DFT (LDA) gives a sheet of VSnS4 (+0.75% biaxial strain in its plane) a magnetic moment of 0.04 Bohr magnetons per atom. TPSS predicts that ordered MgS0.625Se0.375 (P3m1) has a calculated minimum direct energy gap of 2.910 eV. DFT-PBE gives InGaO3 (R32) (remark: doubtful: it includes the strain energy of another functional's geometry) a formation energy from the elements of -1.59 eV atom⁻¹. HSEsol gives lacunar spinel Mo4AlS8 (F-43m) a calculated energy gap of 0.00 eV. DFT-PBEsol gives Pd2In3 (C2/m) (under 0.5 GPa) a lattice constant a of 5.547 angstrom, a length of lattice vector b of 3.152 angstrom, a cell length c of 11.04 angstrom, a mass per unit volume of 9.712 g/cm3, an average distance from each atom to its closest neighbor of 2.761 angstrom and a Pd-site bond length averaged over the 12 nearest neighbours of 2.970 angstrom. MACE-MPA-0 (machine-learned potential) gives AgGaOS (R3m) (remark: without LO-TO splitting) a highest-frequency Γ mode without LO–TO splitting of 363 cm^-1. DFT (r2SCAN) predicts that NaPO3 (R-3c) ((0001)-plane biaxial strain: -3%) has a mean in-plane normal stress in the tension-positive convention of -2.976 GPa. DFT-PBE gives cubic perovskite SrTiO3 (cell parameters taken from BaTiO3) a calculated minimum direct energy gap of 2.152 eV. When unstrained SrTiO3 (Pm-3m) is measured, the smallest direct gap is 3.74 eV (photoelectrolysis quantum efficiency). DFT (LDA) predicts that GaAlBAs3 (P3m1) has a B_0 of 88 GPa. hybrid DFT (HSE06) predicts that WMo3S8 (Pmm2) (+1.8% shear strain between [100] and [010]) has a calculated minimum direct energy gap of 2.038 eV. DFT-PBE predicts that InGaAl2S6 (R3) has a lattice constant a of 6.265 angstrom, a cell length c of 16.89 angstrom, a mass per unit volume of 3.739 g/cm3 and an average distance from each atom to its closest neighbor of 2.433 angstrom. PW91 gives LiZn (Pm-3m) (remark: doubtful) an average Fermi velocity of 10.58 10⁵ m/s.